HSE06 hybrid DFT run on Mg6Sn10IrSbO30 (Cm) finished: magnetization M = 0.00 Bohr magnetons per atom
r2SCANh run on CdSe3I2 (P-1) finished: magnetization M = 0.00 Bohr magnetons per atom
r2SCAN meta-GGA run on Hf3Pt intermetallic (Pm-3n) finished: magnetization M = 0.00 Bohr magnetons per atom
r2SCAN+rVV10 run on MgCd3Te4 (magnesium cadmium telluride) (Amm2) finished: magnetization M = 0.00 Bohr magnetons per atom